First-principles data

ZrIrPdAl [F-43m]
functional: OFR2
volume: 16.0 Å³/atom

TiRu4Si2Ge [Pmmm]
functional: PBEsol
volume: 13.0 Å³/atom

Sr5CaAs4P2 [Amm2]
functional: MACE-MPA-0 (machine-learned potential)
volume: 29.3 Å³/atom

Ca2Rh2Fe2As3P [C2]
functional: PBEsol
volume: 16.4 Å³/atom

TiMo3W2PtAl [Pm]
functional: EAM (force field)
volume: 16.5 Å³/atom

Ba2CuO3 [C2/m]
functional: PBEsol
remark: doubtful: it relaxed to a cell whose proportions differ from the given one's by over 8%
volume: 16.6 Å³/atom

Y4NiPd3Si2 [Cm]
functional: PBEsol
volume: 19.0 Å³/atom

Ag2Cu7 [I4/mmm]
functional: MACE-MPA-0 (machine-learned potential)
volume: 13.4 Å³/atom